Calculated properties

HSE06 gives IrYTe4 in Pnma a calculated band gap of 0.5 eV.
HSE06 predicts that Si2O3Cl2 in R-3 (carriers: electrons) has a least vertical distance from the electrons' band to the next, near its edge, in HSE06, up to 5 eV of 1.03 eV.